Calculated properties

Zr5CuSn3 [P63/mcm, No. 193], ε_[0001] = +3%, uniaxial; r2SCAN; volume 21.5 Å³ per atom
Cd2Zn3S3Te2 [R3m], +1% biaxial strain in the (11-20) plane; Stillinger-Weber (force field); volume 25.3 Å³ per atom
MgScTe2I [P2/m, No. 10]; PBEsol; volume 28.5 Å³ per atom
Ga3AlO6 [Cm, No. 8], (001) in-plane biaxial strain of -0.5%; SevenNet-l3i5 (machine-learned potential); volume 10.5 Å³ per atom